1. atomic N adsorbed on clean Mo(110), 0.89 adsorbates per nm²: r2SCAN+rVV10 net Bader charge of the adsorbate -1.28 e, work function change upon adsorption 0.06 eV, absolute Hirshfeld spin moment of the adsorbate 0.00 Bohr magnetons